Q: What does PBEsol give for a neutral Ta-on-Mo antisite in Ta2MoSi2C5 (P3m1) (40-atom cell)?
A: The average DOS within approximately ±0.4 eV of the Fermi level is 0.417 states/eV per atom.

Task: estimate the MACE-MPA-0 (machine-learned potential) result for the (10-10) surface of MgLaZn (P-62m) (12.7 Å film).
Answer: surface energy σ 0.90 J m-2